DFT results

Calculations on a neutral missing Se atom (site 1 of 3) in NbW₃S₂Se₆ [Imm2] (24-atom host supercell, chemical potentials taken from the elemental phases) with LDA (remark: doubtful: it includes the strain energy of another functional's geometry) yield a formation energy of 2.93 eV.

With PET-OMAD-S (machine-learned potential), we obtain for In₅CP₃N [Cm] (remark: doubtful: the cell and its end members may not have kept one structure) a ΔE_mix vs. I4/m In₅CN₄ and I4/m In₅CP₄ of 63.33 meV/atom.

Calculations on ScPd2Ga [P63/mmc] with PBEsol yield a mean density of states in a window of roughly ±0.2 eV centred on E_F of 0.629 states/eV per atom.

Calculations on WAlO₄ [P2₁/c] with r2SCAN yield a cell parameter a of 5.387 Å, a unit-cell edge length b of 4.518 Å, a lattice parameter c of 5.487 Å, a theoretical density of 7.524 g/cm³, a mean nearest-neighbor separation of 1.908 Å and a cell angle beta (conventional cell) of 114.7 °. Experimentally, WAlO4 (C2/m) has a density of 7.69 g/cm³ (single crystal).

With r2SCAN, we obtain for a (110)-oriented Cu₂HfS₃ surface [C2/m] (t_film = 3.6 Å) a surface energy γ of 0.47 J m⁻².

With r²SCAN+SOC, we obtain for a (100)-oriented BaGa₃Al surface [I4mm] (t_film = 6.8 Å) a surface energy γ of 0.79 J m⁻².

Calculations on a two-dimensional (2D) nanosheet of Hf₅S₈Se₂ [C2/m] (thickness 1 layer) with HSE06+D3(BJ) yield a calculated minimum vertical band gap of 1.936 eV.

With LDA, we obtain for Pt3In2 [P63/mmc] (remark: doubtful) a mean density of states in a window of roughly ±0.4 eV centred on E_F of 0.225 states/eV per atom.